crystal; case; theory; remark; result
bare W(110); "bis(ethylcyclopentadienyl)ruthenium adsorbed on a full inhibitor layer of trimethoxy(propyl)silane (bound by Si(nPr)(OMe)3 → SiC5H13O2* + CH2O* + ½ H2; 2.0 per nm²), 1.48 nm² cell"; r²SCAN+rVV10; -; "shortest H···H distance between the molecule and an inhibitor 2.01 Å; z(Ru, precursor) − z(top heavy atom, undisturbed layer) -0.1 Å; Bader charge of the adsorbate 0.01 e"
Br + In system (two neutral atoms in free space); lowest electronic state found, relative to the separated-atom limit; scalar-relativistic ωB97M-V; not checked against measurements; "energy relative to the separated atoms at R = 0.7 Å 850.0 eV; energy relative to the separated atoms at R = 0.8 Å 520.8 eV; energy relative to the separated atoms at R = 0.9 Å 318.1 eV; energy relative to the separated atoms at R = 1 Å 197.4 eV; energy relative to the separated atoms at R = 1.1 Å 125.5 eV; energy relative to the separated atoms at R = 1.2 Å 81.45 eV"